With MS-PBEl, we obtain for Ca2ScAsO6 (No. 225) a formation energy per atom of -2.6 eV/atom.